Computed values

(01-12) ScTi4Co3Pd12 surface (space group No. 160) by DFT-r2SCAN => specific surface energy 1.83 J m⁻²
(01-13) Ba3Sn4Ge2 surface (space group No. 164) by DFT-r2SCAN => specific surface energy 0.49 J m⁻²
NaTlBr4 (space group P21/c), (010) surface by r2SCAN+rVV10 => specific surface energy 0.14 J m⁻²
(001) GdTi4Fe5 surface (space group No. 123) by DFT-r2SCAN => specific surface energy 1.28 J m⁻²
(0001) As9F surface (space group No. 146) by r2SCAN+rVV10 => specific surface energy 0.05 J m⁻²
TcMn2Os (space group P4/mmm), (211) surface by DFT-r2SCAN => specific surface energy 2.72 J m⁻²
(110) NaFeO2 surface (space group No. 43) by DFT-r2SCAN => specific surface energy 0.77 J m⁻²
(101) Ag4TeO5 surface (space group No. 119) by DFT-r2SCAN => specific surface energy 0.61 J m⁻²
(110) ordered Ta0.25Nb0.75Mn2Sn surface (space group No. 221) by DFT-r2SCAN => specific surface energy 1.40 J m⁻²
PdGeO4 (space group P21/c), (21-1) surface by DFT-r2SCAN (remark: may be polar) => specific surface energy 1.61 J m⁻²
(110) Pd2CoSi surface (space group No. 62) by DFT-r2SCAN => specific surface energy 1.50 J m⁻²
(01-11) ordered Zr0.25Ti0.75Mn2 surface (space group No. 156), spin polarization neglected by DFT-PBEsol => specific surface energy 3.25 J m⁻²
(0001) Sr2AgCdSnBi surface (space group No. 156) by r2SCAN+rVV10 => specific surface energy 0.89 J m⁻²
(10-14) ordered Cs2Hg0.5Cd0.5As0.5P0.5 surface (space group No. 160) by DFT-r2SCAN => specific surface energy 0.19 J m⁻²
(112) CaNiPd2 surface (space group No. 123) by DFT-PBEsol => specific surface energy 0.96 J m⁻²
4H-Ge (space group P63/mmc), (10-10) surface by DFT-r2SCAN => specific surface energy 1.07 J m⁻² [lab value: Ge (Fd-3m): surface energy = 1.06 J/m² ({111} implied)]